DFT results

double perovskite Ba2CdWO6 (Fm-3m), neutral O vacancy, 30-atom cell by HSE06@PBE (remark: doubtful) => calculated largest energy gap near the Fermi level 2.103 eV
orthorhombic Al2MgPdPt2Zr3 (Amm2, orthorhombic), (010) slab, slab thickness = 18.6 Å by BEEF-vdW => work function Φ 4.08 eV
triclinic CuO6Y3 (P-1, triclinic), (110) slab, slab thickness = 8.6 Å by HISS => calculated direct gap E_g,dir 2.993 eV
rhombohedral Cs2Cu3F12Hf (R-3m, rhombohedral) by PBEsol+DMFT (remark: not the ground state) => largest lasting magnetic moment of any d shell in the paramagnetic regime 0.970 Bohr magnetons, largest instantaneous d-electron local moment 0.987 Bohr magnetons
monoclinic Al8BaCa3 (Cm, monoclinic), substitutional In impurity at the Al site (site 2 of 4), 1 of 24 replaced by PET-OMat-S (machine-learned potential) => ΔE_sub -0.01 eV
monoclinic F3InTl (C2/m, monoclinic), (110) slab, slab thickness = 12.5 Å by vdW-DF-cx (remark: doubtful: it includes the strain energy of another functional's geometry) => surface formation energy 0.34 J/m2
orthorhombic FGaS (Pnnm, orthorhombic), 2D sheet, 2-layer stack by HISS => valence band maximum below the vacuum level 9.89 eV
Co4FePt, film with its surfaces parallel to the (10-10) planes, thickness ~10 Å, Mn replacing the outermost Co atoms by HSE06 => work function Φ 3.67 eV